trigonal GaLiSSe [P3m1, trigonal] / GW (G0W0 from PBE) / calculated band gap 1.7 eV
orthorhombic AlGaSbAs [I212121, orthorhombic] / HSE06@PBE / calculated band gap 1.3 eV
tetragonal In3P2Sb [I-4m2, tetragonal] / LDA / calculated band gap 0.0 eV
trigonal B2AlAsSb2 [P3m1, trigonal], (11-20) surface, 3.8 Å thick film / r2SCAN / calculated band gap 1.3 eV
orthorhombic PbSiGeC [I212121, orthorhombic] / rSCAN (remark: doubtful: so small a gap may close between the k-points) / calculated band gap 0.1 eV
GeO2, (0001) film, about 10 Å thick / PBEsol / calculated band gap 3.2 eV
TiVTe4 [P2/m] / rVV10 / calculated band gap 0.0 eV
GeSe2 [I-42d], (110) surface, 8.5 Å film / HSE06 / calculated band gap 2.4 eV; vs measured: bulk GeSe2 (amorphous): optical gap 2.2 eV (optical absorption)